At the DFT-PBEsol level, the (110) surface of LaYAgCu [P4mm] (10.0 Å film) shows a DOS within ~0.2 eV of EF of 0.933 states/eV per atom.
At the MVS level, PdSe2 (palladium diselenide) [Pa-3, #205] shows a DOS within ~0.4 eV of EF of 0.573 states/eV per atom.
According to DFT-PBEsol, the (11-20) surface of Sc3HfSn2C2 [P3m1] (8.3 Å film) has a vacuum work function of 3.34 eV.
At the MS2 level, LiMnSb [P4/nmm] shows a largest on-site spin moment of 4.108 μ_B.